Calculated properties

YScCTe (space group P63mc), (11-20) surface, 5.5 Å film | GGA-PBEsol | conduction band minimum below the vacuum level 3.66 eV
cubic MgTi4O8(001) (space group F-43m, cubic), 4.2 Å film | HISS (remark: doubtful) | conduction band minimum below the vacuum level 2.69 eV
rhombohedral Li4SrAs2(11-20) (space group R-3m, rhombohedral), 6.6 Å film | GGA-PBEsol | conduction band minimum below the vacuum level 3.36 eV
monoclinic AsSe2 (space group C2/m, monoclinic), 2D slab, 5 layers | HSE06+D3 | conduction band minimum below the vacuum level 4.15 eV
tetragonal LaVO4(001) (space group I4_1/a, tetragonal), 5.9 Å film | r2SCAN+D3(BJ)-ATM | conduction band minimum below the vacuum level 3.36 eV
monoclinic Ca2PbBr6 (space group C2/m, monoclinic), 2D slab, 2 layers | HSE06+D3 | conduction band minimum below the vacuum level 3.19 eV
monoclinic Mo3S2Se3Te (space group Cm, monoclinic), 2D slab, 2 layers | HSE06+D3(BJ) (remark: doubtful) | conduction band minimum below the vacuum level 3.48 eV
orthorhombic TiCl2 (space group Fmm2, orthorhombic), 2D slab, 4 layers | MS1 | conduction band minimum below the vacuum level 3.24 eV
ScCuOS (space group P4/nmm), (100) surface, 3.6 Å film | GGA-PBEsol | conduction band minimum below the vacuum level 3.33 eV
trigonal MgCd2Zn3S6(10-10) (space group P31m, trigonal), 11.7 Å film | AM05 | conduction band minimum below the vacuum level 3.67 eV
monoclinic PbSn4Se5(100) (space group C2/m, monoclinic), 6.1 Å film | HSE (remark: doubtful: the cells may differ in a second way, such as a distortion that only some of them made, so their differences needn't come from the stated change) | conduction band minimum below the vacuum level 4.01 eV
12H polytype of CdI2 (space group P-3m1, trigonal), 2D slab, 3 layers | rev-vdW-DF2 | conduction band minimum below the vacuum level 4.28 eV
FrK2As (space group Fm-3m), (110) surface, 11.7 Å film | r2SCAN+D4 | conduction band minimum below the vacuum level 1.90 eV
trigonal GaAl2N2P(11-20) (space group P3m1, trigonal), 10.0 Å film | BEEF-vdW | conduction band minimum below the vacuum level 4.41 eV
NaIBr2 (space group P63/mmc), (11-20) surface, 4.6 Å film | LDA | conduction band minimum below the vacuum level 4.71 eV
tetragonal Rb2CdF2Cl2(100) (space group I4/mmm, tetragonal), 9.1 Å film | r²SCAN | conduction band minimum below the vacuum level 1.96 eV